First-principles data

1. ordered In0.5Ga0.5S [I4/mcm], neutral sulfur vacancy defect, 32 atoms per supercell: r2SCAN average nearest-neighbor outward relaxation at the defect site -0.255 angstrom, maximum displacement of a host atom from its unrelaxed position 0.280 angstrom
2. Ag4 Al3 Co1 [R3m], neutral silver vacancy defect (site 4 of 4), 32 atoms per supercell: PBEsol average nearest-neighbor outward relaxation at the defect site -0.008 angstrom, maximum displacement of a host atom from its unrelaxed position 0.084 angstrom
3. Ag1 Cu2 Pd3 [P4/mmm], neutral silver antisite on the copper site, 24 atoms per supercell: r2SCAN average nearest-neighbor outward relaxation at the defect site 0.084 angstrom, maximum displacement of a host atom from its unrelaxed position 0.095 angstrom
4. PdNi2S4 [I41/amd], neutral Ni-on-Pd antisite, 28-atom cell: r2SCAN average nearest-neighbor outward relaxation at the defect site -0.117 angstrom, maximum displacement of a host atom from its unrelaxed position 0.120 angstrom
5. Ba1 Ge2 Rh3 [Imma], neutral rhodium vacancy defect (site 1 of 2), 36 atoms per supercell: PBEsol average nearest-neighbor outward relaxation at the defect site 0.006 angstrom, maximum displacement of a host atom from its unrelaxed position 0.111 angstrom
6. Fe3 Rh1 Sb8 [P2/m], neutral iron vacancy defect (site 2 of 2), 24 atoms per supercell: PBEsol average nearest-neighbor outward relaxation at the defect site -0.029 angstrom, maximum displacement of a host atom from its unrelaxed position 0.114 angstrom
7. Au4 Mg2 Sr1 Y1 [R-3m], neutral gold antisite on the magnesium site, 32 atoms per supercell: r2SCAN average nearest-neighbor outward relaxation at the defect site 0.078 angstrom
8. zinc blende ZnPo, neutral polonium vacancy defect, 32 atoms per supercell: r2SCAN average nearest-neighbor outward relaxation at the defect site -0.725 angstrom, maximum displacement of a host atom from its unrelaxed position 0.725 angstrom